Calculated properties

crystal, symmetry, method, result
CuIn₃P₂Te₂, "P4̄m2, #115", hybrid DFT (HSE06), Nv*K* for holes (HSE06) 0.8; minimum effective mass of holes over all directions at the HSE06 level 0.27 mₑ; HSE06 hole effective mass along the heaviest direction 0.81 mₑ; smallest HSE06-calculated vertical energy distance from the hole band to the next band near the VB edge 0.16 eV; assured hole complexity factor calculated with the HSE06 hybrid functional 0.8; assured hole DOS mass mdh calculated with the HSE06 hybrid functional 0.31 mₑ
strontium zincate, "Pnma, #62", "derived from HSE06, and from the study of self-trapping (r2SCAN+rVV10, with the carrier's self-interaction removed), with any spin-orbit correction", "theoretical bandgap with any SOC correction, minus the depth of the hole polaron level 3.25 eV"